First-principles data

| Crystal | System | Method | Remark | Result |
|---|---|---|---|---|
| Si0.5Ge0.5(100)-(2×1), with one H on each dimer atom | reaction Ge-H* + PH3 → Ge-PH2* + H2, 1.22 nm² cell | r2SCAN+rVV10 | one random arrangement of the alloy | H-H distance at the transition state (a bond that the reaction forms) 0.95 Å; P-Ge distance at the transition state (a bond that the reaction forms) 2.78 Å; Ge-H distance at the transition state (a bond that the reaction breaks) 1.90 Å; P-H distance at the transition state (a bond that the reaction breaks) 1.72 Å; lower bound on the transition state's imaginary frequency 1017 cm-1 |
| H-passivated Si(001)-(2×1) | reaction H* + H* → H2(g) (recombinative desorption) at facing atoms of two dimer rows (Si-H and Si-H), 2.36 nm² surface cell | r2SCAN+rVV10 | - | H-H distance at the transition state (a bond that the reaction forms) 0.92 Å; Si-H distance at the transition state (a bond that the reaction breaks, shorter of two) 2.07 Å; Si-H distance at the transition state (a bond that the reaction breaks, longer of two) 2.07 Å; lower bound on the transition state's imaginary frequency 661 cm-1 |
| methylated amorphous SiO2 (a model of SiOCH), with 2.8 Si-CH3 and 1.4 OH per nm² | reaction O-H* + SiH(NMe2)3 → O-Si(NMe2)3* + H2 (SiH(NMe2)3 = tris(dimethylamino)silane), 1.45 nm² cell | r2SCAN+rVV10 | one patch of a glass that a learned potential made; the slab may have a lower form | H-H distance at the transition state (a bond that the reaction forms) 0.89 Å; Si-O distance at the transition state (a bond that the reaction forms) 2.13 Å; O-H distance at the transition state (a bond that the reaction breaks) 1.36 Å; Si-H distance at the transition state (a bond that the reaction breaks) 1.77 Å; lower bound on the transition state's imaginary frequency 773 cm-1 |